First-principles data

Al0.75Sc0.25N in the NaCl (B1) structure containing 12.5% gadolinium on the metal sites, stress-free, one quasi-random Al30Sc12Gd6N48 cell / HSE06 on r2SCAN+rVV10 geometries (remark: this method missed its lab check; 4f levels left out) / calculated energy band gap (counting any defect levels): 2.04 eV
isolated V⁰–Tl⁰ atom pair, lowest electronic state found, classical scattering by the repulsive part of the potential, by centre-of-mass energy / scalar-relativistic PBE0 (remark: not checked against measurements) / momentum-transport cross section for collisions at 100 eV: 4.81 Å² / momentum-transport cross section for collisions at 300 eV: 2.94 Å² / momentum-transport cross section for collisions at 1000 eV: 1.62 Å² / momentum-transport cross section for collisions at 3000 eV: 0.873 Å²
low quartz (silicon dioxide), Zr substitutional on Si paired with a vacant O site, charge -1, spin 1/2, about C1 symmetry, nucleus: O with 2 Si at 1.59 to 1.68 Å, 3.81 Å from the atom with the most spin / r2SCAN on HSE06 geometries (remark: in a test radical the isotropic part was over 25% off the all-electron value) / ¹⁷O isotropic hyperfine coupling constant: -21.1 MHz / oxygen-17 anisotropic hyperfine constant b, defined by A∥ = a + 2b: -2.01 MHz
Ge (Fd-3m) with B on 0.463% of the Ge sites (2.0×10²⁰ cm⁻³), periodic array of neutral dopants, at the undoped r2SCAN lattice, no spin-orbit coupling, conduction band edge taken at L / TASK on r2SCAN geometries (remark: the same calculation in HSE06 missed its lab check; the band edge that is followed isn't the host's outermost in this method) / calculated shift in band-gap energy when the undoped host is given as many holes, balanced by a uniform negative background charge: 0.002 eV
amorphous Al2O3 with 7.2 OH per nm², C atom (bonded to 3 H and C) of intact adsorbed EtCOOH, coverage 0.90 per nm² / r2SCAN ΔSCF on r2SCAN+rVV10 geometries (remark: not checked against measurements; one small patch, and a learned potential made the glass; the surface is metastable, as it has a lower form) / core-level C 1s binding-energy shift (relative to C bonded to 3 H and C in gaseous EtCOOH): -0.38 eV / initial-state part of the C 1s shift (relative to C bonded to 3 H and C in gaseous EtCOOH): 0.42 eV / final-state (screening) part of the C 1s shift (relative to C bonded to 3 H and C in gaseous EtCOOH): -0.80 eV
α-germanium, interstitial Cl, in the lowest form on its migration path / HSE06 (remark: a rival form or path lies close; the same calculation in r2SCAN missed its lab check) / minimum eigenvalue of the elastic dipole tensor P(q = +1), electron chemical potential at the VBM (positive for a defect that expands the host): 5.6 eV / median eigenvalue of Pij for q = +1 and EF = Ev (positive = lattice expansion): 6.7 eV / largest principal value of the elastic dipole tensor in charge state +1 with the Fermi level at the VBM (positive for lattice expansion): 24.8 eV
amorphous InGaZnO4 with a low mass density of 5.53 g cm⁻³, Zn atom (with a share of the trapped electrons; neighbours O at 1.95 Å; H at 1.67 Å; nearest metal In at 2.56 Å; 1.22 Å from the defect) at an O vacancy holding one H (charge -1; as H on metal; the missing O was bonded to 1 In and 2 Zn; nearest metals Zn at 1.2 Å, In at 1.9 Å, Zn at 2.1 Å, Ga at 3.1 Å and Zn at 3.7 Å) / r²SCAN (remark: a learned potential made the glass; metals trap two of the electrons, and in HSE06 such forms are almost never as stable as charge +1; includes a lasting rearrangement of the glass) / excess s-electron population in the atomic sphere over that of the same atom in the absence of the defect: 0.09
polar orthorhombic (Pca21) HfO2 with Sc on 6.25% of the cation sites and compensating vacancies on 1.56% of the O sites, (111) film at +1% biaxial strain, one quasi-random Hf30Sc2O63 cell / GGA-PBEsol (remark: not checked against measurements) / average clamped static dielectric constant: 23.3 / low-frequency dielectric constant along the growth direction at constant strain: 22.2 / direction-averaged optical permittivity: 5.09 / static relative permittivity εr along the long axis a at constant strain: 20.5 / constant-strain static dielectric constant, b-axis component: 25.1 / εcc(0) at fixed strain, c being the polar axis: 24.3
[Bi(H2O)8]³⁺(aq) + C2O4²⁻(aq) ⇌ [Bi(C2O4)(H2O)6]⁺(aq) + 2 H2O, ligand, in any protonation state: oxalate / LC-ωPBE-D3(BJ)/SMD//B3LYP-D4 with no outer waters (remark: the same calculation in ωB97M-V/SMD missed its lab check; the method's mean absolute error on like measurements is 8.8 log units) / common logarithm of the equilibrium binding constant at 25 °C: 20.3
gas-phase dissociation IrCp(CO) → Ir(CO) + Cp / ωB97M-V//ωB97X-D3(BJ) (remark: not checked against measurements; a ground state's spin is unsure) / bond strength (BDE, 0 K): 3.17 eV
AlN(0001) with 75% of the surface Al atoms bearing NH2 and 25% bearing NH3, reaction N-H* + Mo(NMe2)4 → N-Mo(NMe2)3* + HNMe2 (Mo(NMe2)4 = tetrakis(dimethylamido)molybdenum), 1.00 nm² cell, gas at 10 Pa / transition-state theory on r2SCAN+rVV10 (remark: this method missed its lab check on sticking probabilities; a lower path may exist; a structure isn't fully relaxed; crowded by its periodic images; its electronic state is in doubt; the polar slab has an unscreened field) / log10 of the back-reaction rate constant in s⁻¹ at 250 °C: -3.1
the gas-phase reaction Pt(allyl)2 → Pt(allyl) + allyl / CCSD(T)//PBE0-D3(BJ) (remark: not checked against measurements; the program warned about an electronic state) / BDE at 298 K: 399.6 kJ/mol